Computed values

| Formula | Space group | Case | Theory | Result |
|---|---|---|---|---|
| AlB2-type MgB2 | P6/mmm | +1.5% shear strain between [1-100] and [11-20] | WC | DOS near EF (about ±0.2 eV) 0.236 states/eV per atom; average vF 8.333 10⁵ m/s; strain energy 1.245 meV per atom; stress in shear 2.727 GPa |
| AsGa₂In₂N₃ | No. 25 | +2.4% (010) biaxial strain | HSE03 | DOS near EF (about ±0.2 eV) 0.085 states/eV per atom; strain energy 12.86 meV per atom; average in-plane stress (σxx + σyy)/2 (tensile > 0) 5.307 GPa |